We ran r2SCAN+rVV10 with HSE06 band edges on a ZnTe (110) [F-43m]/LaAlO3 (110) [Pm-3m] heterostructure and found that its valence band discontinuity ΔE_v (positive if higher in ZnTe) is 2.54 eV and its conduction band discontinuity ΔE_c (positive if higher in ZnTe) is -0.292 eV. When double perovskite YBa2SbO6 is calculated with HSE06, the calculated smallest valence-to-conduction band separation at the same k-point is 5.73 eV and the calculated SOC-corrected band gap is 5.72 eV. We ran r2SCAN+rVV10 on a film of Ba2ZrS4 (001) [I4/mmm] on LaBO3 (101) [Pnma] and found that its work of separation is 1.12 J/m^2, its shortest interatomic distance across the interface is 2.71 Å and its interfacial dipole shift is 0.224 eV. We ran r2SCAN on HgNb6Te8 [P-3] and found that its magnetic moment is 0.00 Bohr magnetons per atom.